Simulation summary

Sc2IrCd (P4/mmm) by r2SCAN -> transport spin polarisation P$_{t}$ (negative for minority spin) 0.00 %, ħω_p (minimum over directions) 3.56 eV, free-carrier plasma frequency along the direction where it is highest 5.07 eV, ρ$_{0λ}$ 15.0 10⁻¹⁶ Ω m², minimum ρλ over the transport axes 11.0 10⁻¹⁶ Ω m², ρ × λ (worst-case axis) 21.7 10⁻¹⁶ Ω m²